Calculations on ordered Ge<sub>0.5</sub>Si<sub>0.5</sub>O<sub>2</sub> (F-43m) with PW91 (remark: doubtful: it includes the strain energy of another functional's geometry) yield a formation energy of -2.16 eV/atom.
With r2SCAN, we obtain for ThB<sub>12</sub> (thorium dodecaboride) (Fm-3m) (at a pressure of 5 GPa) a density of states within about 0.4 eV of the Fermi level of 0.121 states/eV per atom.
With PBE, we obtain for TaSi<sub>2</sub> (tantalum disilicide) (I4/mmm) a density of states within about 0.2 eV of the Fermi level of 0.280 states/eV per atom and a mean Fermi velocity of 7.614 10⁵ m/s.
Calculations on MgFeO<sub>3</sub> (R-3) (+2% biaxial strain parallel to (0001)) with PBEsol yield a computed band gap of 0.00 eV.
Calculations on WC-type NbN (P-6m2) with LDA yield a formation energy of -1.53 eV/atom. Measurements on NbN (ε, hexagonal, P63/mmc) find a formation enthalpy of -234 kJ/mol.
With SCAN, we obtain for BeGeP<sub>2</sub> (I-42d) (+3% strain along the [001] axis, no transverse cell relaxation) a computed band gap of 1.14 eV.
With HSEsol, we obtain for Cd4ZnSe4Te (R3m) (+2% uniaxial strain along [0001]) a computed band gap of 0.49 eV.
With PBE, we obtain for BiPb<sub>2</sub>TaO<sub>6</sub> (Pmm2) (remark: doubtful) a hole mass (harmonic mean over directions) of 1.387 m_e.